Calculated properties

GeSe, aluminum substitutional on germanium (AlGe) in a sheet, x_Al = 6.25% by r2SCAN (remark: doubtful) => electron affinity χ 3.47 eV
LaPdCuSn2 (P4/nmm), (100) surface, 6.7 Å film by HSE06 => calculated energy gap 0.00 eV